hydroxylated (101) face of α-cristobalite SiO2 with 4.9 OH nm⁻² present as single silanols, band of the Si-O stretch of OH bonded to Si (mixed with the bend of OH bonded to Si; motion of the slab's own bonds; the higher in wavenumber of 2 such; 2 modes per cell) at the reacting site after the step O-H* + Hf(MeCp)2Me(OMe) → O-Hf(MeCp)2Me* + MeOH, simulation cell of 1.6 nm² by r²SCAN+rVV10 (remark: the product may have lower forms) => average length of the stretching bonds 1.622 Å, axial component of the bond's Cartesian interatomic force constant 27.4 eV/Å², portion of the band attributable to the stated motion 51 %